Ag2CuSn (P2/m) (on the lattice of Ag2CuAl) was studied in DFT-HSE06, where its N(E) within ~0.2 eV of EF equals 0.241 states/eV per atom and its average vF equals 10.81 10⁵ m/s.
cubic InSn (Pm-3m) was studied in PET-MAD-S 1.6 (machine-learned potential), where its cell volume per atom equals 26 Å³ per atom.
Within HSEsol, cubic Sr2TiRuO6 (Fm-3m) is found to have a maximum spin magnetic moment on a single atom of 1.280 Bohr magnetons.
Within DFT-r2SCAN, In5GaAs6 (P3m1) is found to have a cell volume per atom of 28 Å³ per atom.